Pb3Se2Te [C2/m, monoclinic] by HSE12s => calculated E_gap 0.72 eV
Hf5Si3 [P6_3/mcm, hexagonal], Cu_Si, 1/12 substitution by MACE-MPA-0 (machine-learned potential) => substitution energy E_sub 1.83 eV
NbPd8 [I4/mmm, tetragonal], (100) slab, 16.5 Å thick film by HSE06 => workfunction 4.69 eV
TaRu3 [C2/m, monoclinic] by PBEsol => density of states N(E) averaged over approximately EF ± 0.4 eV 1.029 states/eV per atom
Hf2Ti3MoSi4 [Pm, monoclinic] by SCAN => density of states N(E) averaged over approximately EF ± 0.4 eV 0.490 states/eV per atom
In6P2As3Sb [Pmm2], neutral In vacancy (site 2 of 4), 24-atom cell by r2SCAN => avg. 1NN radial relaxation around the defect (+ outward, − inward) -0.170 angstrom, largest displacement magnitude among host-lattice atoms 0.200 angstrom
AcZnAsO [P4/nmm, tetragonal] by HSE06 => cell parameter a 4.182 angstrom, unit cell dimension c 9.344 angstrom, ρ 7.789 g/cc, mean nearest-neighbour (NN) spacing 2.519 angstrom, minimum interatomic distance 2.454 angstrom
ScZr2InN [P4/mmm], neutral Sc-on-Zr antisite, 30-atom cell by vdW-DF-cx => density of states N(E) averaged over approximately EF ± 0.4 eV 0.629 states/eV per atom
CaAg2TeSe4 [Imma, orthorhombic], (110) slab, 8.5 Å thick film by LDA => density of states N(E) averaged over approximately EF ± 0.2 eV 0.226 states/eV per atom
Ge2Te3 [P-31m, trigonal], two-dimensional (2D) nanosheet, layer count 4 by rVV10 => workfunction 5.21 eV
Zr4Co7Ge6 [Im-3m, cubic] by vdW-DF-C09 => density of states N(E) averaged over approximately EF ± 0.4 eV 0.560 states/eV per atom
Ti3SiO [Cmcm, orthorhombic], Ge_Si, 1/6 substitution by r2SCAN+rVV10 => substitution energy E_sub 0.25 eV
RhTeCl [C2/m, monoclinic], two-dimensional (2D) nanosheet, 1 monolayer by TASK => CBM depth below vacuum 3.97 eV
Ga8TeSe6S [P3m1, trigonal], v_Se× (site 2 of 6), 48-atom simulation cell by r2SCAN+D3(BJ) => avg. 1NN radial relaxation around the defect (+ outward, − inward) -0.318 angstrom, largest displacement magnitude among host-lattice atoms 0.319 angstrom
Ag2ClBr [I-42d, tetragonal], (110) slab, 4.2 Å thick film by HSEsol => calculated E_gap 3.49 eV
Sn2PbP2Se6 [P-3, trigonal] by PBEsol => heat of formation -0.22 eV/atom
Rh3Sn4 [R-3m, rhombohedral], (10-11) slab, 7.0 Å thick film by SevenNet-l3i5 (machine-learned potential) => γ_surf 0.58 J m-2
Nb2CP MAX phase, v_P×, 32-atom simulation cell by rev-vdW-DF2 => density of states N(E) averaged over approximately EF ± 0.4 eV 0.375 states/eV per atom
CaScPt2Al [I-4m2, tetragonal], (100) slab, 12.5 Å thick film by HSEsol => calculated E_gap 0.00 eV
Fe2Co2PtNi [P-3m1] by HSE06 => density of states N(E) averaged over approximately EF ± 0.2 eV 0.274 states/eV per atom, DOS spin polarization near EF -19.32 %, largest single-site spin moment (m_max) 3.375 μB
Al5P4Sb [Cm] by HSE12s (remark: doubtful) => average electron effective mass 0.32 m₀
K2CuPbN6O12 [Fmmm, orthorhombic], v_O×, 44-atom supercell, referenced to the pure elements by SevenNet-l3i5 (machine-learned potential) => E_f 1.97 eV
Ge3Si2C [I-4m2, tetragonal], (100) slab, 5.5 Å film with H-terminated surfaces by PBEsol => valence band maximum below the vacuum level 4.09 eV
Rb2Sb2SSe3 [P1, triclinic], I_Se (site 1 of 3), 1/12 substitution by HSE06 => cell parameter a 6.937 angstrom, unit-cell edge length b 7.007 angstrom, unit cell dimension c 7.182 angstrom, mean distance between the dopant and its 2 nearest neighbours 3.444 angstrom, change in average atomic volume 1.856 %